Calculated properties

cubic sodium tetraselenoantimonate (space group I-43m, no. 217) was studied in DFT-PBEsol, where its calculated band gap equals 0.88 eV. C11b AlCr2 (space group I4/mmm, no. 139) was studied in DFT-PBEsol, where its volume equals 12.2 Å³ per atom.